First-principles data

Crystal; Symmetry; Case; Method; Remark; Result
the reaction CHCHCHCHCH* + O* → CHCHCHCHC* + OH* on Rh(111); -; -; rev-vdW-DF2; this method missed its lab check; activation barrier with respect to the separately adsorbed reactants 1.29 eV
gas-phase reaction Zr(NEtMe)4 + NH3 → Zr(NH2)(NEtMe)3 + HNEtMe; -; -; PBE0-D3(BJ); not checked against measurements; "298 K reaction enthalpy 3.7 kJ mol⁻¹; entropy of reaction at 298 K and 1 bar 37 J/(mol K)"
reaction NH* + O* → OH* + N* on Co/Si-terminated CoSi(100); -; -; harmonic transition-state theory on r²SCAN+rVV10//rev-vdW-DF2; "the same calculation in rev-vdW-DF2 missed its lab check on barriers; the energy of spin polarization is rev-vdW-DF2's; the slab's lower magnetic state isn't used"; "log10 of the forward rate constant in s⁻¹ at 200 °C, per site at unit coverages 4.5; log10 of the forward rate constant in s⁻¹ at 300 °C, per site at unit coverages 6.0; log10 of the forward rate constant in s⁻¹ at 400 °C, per site at unit coverages 7.0; base-10 logarithm of the per-site reverse rate constant in s⁻¹ at 300 °C and unit coverages 8.3"
cubic Cu (copper); Fm3̄m; F hopping between interstitial positions; PBEsol + harmonic transition-state theory on rescaled r²SCAN geometries and vibrations; "not checked against measurements; most of the impurity would be trapped at vacancies, so a measured diffusivity would be lower"; "common logarithm of the diffusion constant in m² s⁻¹ at 100 °C -9.6; common logarithm of the diffusion constant in m² s⁻¹ at 400 °C -8.4; common logarithm of the diffusion constant in m² s⁻¹ at 800 °C -7.8; diffusion activation energy Q (from the slope of the Arrhenius plot at 400 °C) 0.21 eV; log₁₀ of the diffusivity prefactor in m²/s at 400 °C -6.8"